First-principles data

When Mg4Pd7Ga6 (Im-3m) is calculated with hybrid DFT (HSE06), the calculated band gap is 0.0 eV.